First-principles data

HfNbCrN3 (space group C2, No. 5) | HSE12s | net magnetic moment μ: 0.42 μB/atom